First-principles data

[r2SCAN meta-GGA] V3W4Mo4 [C2/m], (20-1) surface: γ_surf = 3.50 J/m^2
[r2SCAN meta-GGA] CeRu3B2 [P6/mmm], (21-31) surface: γ_surf = 2.23 J/m^2
[r2SCAN meta-GGA] Zr3SnO8(11-1) surface [P2]: γ_surf = 1.39 J/m^2
[r2SCAN meta-GGA] Fe4Ni(117) surface [Fmmm]: γ_surf = 2.51 J/m^2
[r2SCAN meta-GGA] PtAgBi2(10-10) surface [P-3m1]: γ_surf = 0.63 J/m^2
[r2SCAN meta-GGA] Zr3V3C(111) surface [Fd-3m]: γ_surf = 1.81 J/m^2
[r2SCAN+rVV10] Nb2Cr2C3(101) surface [C2/m]: γ_surf = 2.35 J/m^2
[r2SCAN+rVV10] Ba2WO5(101) surface [Pnma]: γ_surf = 0.69 J/m^2
[r2SCAN meta-GGA] LiNbO3-type zinc tin trioxide(11-26) surface (remark: may be polar): γ_surf = 1.64 J/m^2
[r2SCAN meta-GGA] C40 titanium disilicide(11-21) surface [P6_222]: γ_surf = 1.77 J/m^2
[r2SCAN meta-GGA] Ta2MnFe3 [P63/mmc], (21-30) surface: γ_surf = 2.90 J/m^2
[r2SCAN+rVV10] K2Sn2S3(301) surface [I2_13] (remark: may be polar): γ_surf = 0.38 J/m^2
[r2SCAN meta-GGA] ZrPd6Au5 [Cmmm], (001) surface: γ_surf = 1.38 J/m^2
[r2SCAN meta-GGA] BiMgSe2I(101) surface [C2/m]: γ_surf = 0.19 J/m^2
[r2SCAN meta-GGA] NdPtAl3(112) surface [I4mm]: γ_surf = 1.36 J/m^2
[r2SCAN meta-GGA] SrAuAs(10-12) surface [P6_3/mmc]: γ_surf = 0.70 J/m^2
[r2SCAN meta-GGA] Ca5Ni9As7 [P-6], (12-30) surface, no spin (remark: perhaps lowered by a distortion): γ_surf = 0.87 J/m^2
[r2SCAN meta-GGA] SrAg6O4(111) surface [Pnna]: γ_surf = 0.79 J/m^2
[r2SCAN meta-GGA] Cu3Au-type Ni3Pt(211) surface: γ_surf = 2.22 J/m^2
[r2SCAN meta-GGA] Hf2Pt3Zn(112) surface [P4mm]: γ_surf = 1.86 J/m^2
[r2SCAN+rVV10] antiperovskite Ca3PbO(110) surface [Pm-3m]: γ_surf = 1.05 J/m^2
[r2SCAN meta-GGA] HgCdTe2 [I-42d], (100) surface: γ_surf = 0.23 J/m^2
[r2SCAN meta-GGA] CaNbO4(100) surface [P2_1/c] (remark: may be polar): γ_surf = 0.90 J/m^2
[r2SCAN meta-GGA] Ti10Ga3Sb3(10-10) surface [P-62m]: γ_surf = 1.67 J/m^2